Calculated properties

compound  space group  case  method  remark  result
hydrogen interstitial defect in amorphous In-Sn-Zn oxide of metal composition In:Sn:Zn = 4:1:1  -  -  r2SCAN  a learned potential made the glass; not checked against measurements; the RPA puts such levels lower in energy  SD over sites of the (+1/-1) CTL (hydridic H only at q = -1) 0.21 eV
4H-SiC  -  P_Si-Vac_Si pair, 4H polytype, charge -1, Cs symmetry, atom: the defect's P, with 4 C as neighbours  r2SCAN  -  ωE (stiffest axis, all other atoms clamped) 584 1/cm; Einstein-oscillator wavenumber ν̃_E for one atom vibrating along its second-stiffest axis in an otherwise rigid lattice 505 1/cm; Einstein-oscillator wavenumber ν̃_E for one atom vibrating along its axis of smallest force constant in an otherwise rigid lattice 470 1/cm
α-quartz SiO₂(10-10) with 7.6 vicinal ≡Si-OH per nm²  -  C atom (bonded to 3 H and Al; C-Al 1.97 Å) of intact adsorbed AlMe3, θ = 0.76 nm⁻²  PBEsol ΔSCF on r²SCAN+rVV10 geometries  not checked against measurements  shift in C 1s binding energy from that of C bonded to 3 H and Al in gaseous trimethylaluminum (TMA) -1.15 eV
the reaction SiI2CH2CHCH2* → SiICH2CHCH2* + I* on Co/Si-terminated CoSi2(110)  -  -  harmonic transition-state theory on rev-vdW-DF2  this method missed its lab check on barriers  log10 of the forward rate constant in s⁻¹ at 200 °C 11.7; log10 of the forward rate constant in s⁻¹ at 300 °C 11.9; log10 of the forward rate constant in s⁻¹ at 400 °C 12.0
centrosymmetric orthorhombic (Pbcn) Hf₀.₅Zr₀.₅O₂ with Y dopants on 6.25% and W dopants on 3.12% of the metal sites  -  zero stress, one Zr₁₅Hf₁₄Y₂WO₆₄ special quasirandom structure (SQS)  r2SCAN  not checked against measurements  pseudocubic lattice parameter, shortest axis 4.965 Å; second-longest pseudocubic lattice parameter 5.238 Å; longest pseudocubic lattice constant 5.744 Å
W(100) surface carrying 30.0 adsorbed fluorine atoms per nm², with no termination before adsorption  -  reaction 1/2 F2(g) → F(surface), surface unit cell of 0.80 nm²  RPBE//r²SCAN+rVV10  r2SCAN+rVV10 missed its lab check; a rebuilt layer, which a real surface needn't reach; r2SCAN+rVV10's magnetism here may be an artefact  ΔEr averaged over coverage from 0 to this value -3.28 eV; mean ΔE_rxn from 20.0 nm⁻² up to this coverage -2.84 eV
indium gallium oxide (amorphous, 1 In per 2 Ga)  -  In atom (bonded to 6 O; 3.62 Å from the defect) at an O vacancy (charge +2; the missing O was bonded to 1 In and 2 Ga; nearest metals In at 2.4 Å, Ga at 2.5 Å, Ga at 2.6 Å, Ga at 2.8 Å and Ga at 3.2 Å)  r2SCAN  such values missed their lab check, which had only other elements; a learned potential made the glass; includes a lasting rearrangement of the glass  ¹¹⁵In nuclear quadrupole coupling constant (C_Q) 227 MHz; η (EFG) 0.07
adsorbate-free Ir(111) surface  -  ordered monolayer of the alkyne C8H6 (R-C≡CH → RCC* + ½ H2, R = phenyl), 2-molecule cell, 4.49 molecules/nm²  BEEF-vdW on rev-vdW-DF2 geometries  not checked against measurements; a thicker slab probably binds a little more strongly  per-molecule reaction energy ΔEr (from the uncoated surface and gaseous reactant, ΔEr < 0 favorable) -1.37 eV
indium gallium oxide (amorphous, 1 In per 1 Ga)  -  Ga atom (bonded to 4 O; 2.54 Å from the defect) at an O vacancy with one H 3.3 Å away (charge -1; as H on metal; the missing O was bonded to 1 In and 2 Ga; the metals nearest to the vacant site are In at 1.5 Å, Ga at 1.7 Å, Ga at 2.7 Å, Ga at 3.5 Å and In at 3.7 Å)  HSE06 on r²SCAN geometries  such values missed their lab check; a learned potential made the glass; metals trap two of the electrons, and in HSE06 such forms are almost never as stable as charge +1  gallium-71 quadrupolar coupling C_Q 23.0 MHz
GaAs  F-43m  interstitial H at the Ga core of the perfect 60° dislocation, Burgers vector 1/2⟨110⟩, line along ⟨110⟩, glide plane (111), core structure: glide set, with a 5/7 ring and a single period, one defect per 16.0 Å of line  r2SCAN  this method missed its lab check in Si; includes the potential of a charged line, which depends on the cell  Eb to the dislocation (Eb > 0 attractive), EF − E_VBM = 0.16 eV 0.65 eV; Eb to the dislocation (Eb > 0 attractive), EF − E_VBM = 0.72 eV 1.74 eV
hydroxylated hexagonal La2O3(0001), with 10.0 OH per nm²  -  surface O atom (bonded to H and La, and to Al of the adsorbate; donating an H bond to O; 0.4 Å above the adsorbate-free surface's top heavy atom) beside the adsorbed product of the step O-H* + O-AlEt2* → (O)2AlEt* + C2H6 (earlier: AlEt3 monomer binds at O-H and loses Et as C2H6), coverage 0.83 per nm²  r²SCAN ΔSCF on r²SCAN+rVV10 geometries  its lab check passed, but had no case like this; one of several forms of this termination; the surface is metastable, as it has a lower form; the substrate's O line converged slowly; the product may have lower forms  O 1s core-level shift excluding final-state screening, relative to the same line of the substrate 1.04 eV
the reaction MoCl4* → MoCl3* + Cl* on Mo(321) precovered with 5.4 Al per nm²  -  1.11 nm² cell  r²SCAN+rVV10//rev-vdW-DF2  the same calculation in rev-vdW-DF2 missed its lab check on clean surfaces' barriers; it may split as it lands  ETS − EIS, with the adsorbed reactant as initial state 0.14 eV